Calculated properties

| Compound | Symmetry | Method | Remark | Mixing enthalpy with respect to P-3m1 Ca2SF2 and P-3m1 Ca2SeF2 [meV/atom] |
|---|---|---|---|---|
| monoclinic Ca4SeSF4 | #12 | HISS | doubtful: it includes the strain energy of another functional's geometry | 4.431 |